First-principles data

We ran HSE06 on r²SCAN geometries on a Zn atom (bonded to 4 O; 3.19 Å from the defect) at interstitial H (charge -1; as H on metal; nearest metals Zn at 1.6 Å, Zn at 1.7 Å, Zn at 2.8 Å, Zn at 3.1 Å and Zn at 3.2 Å) in non-crystalline In-Zn oxide of metal composition In:Zn = 1:3 (remark: such values missed their lab check; a learned potential made the glass; usually not the lowest form at this charge; includes a lasting rearrangement of the glass) and found that its zinc-67 quadrupolar coupling C_Q is 11.9 MHz.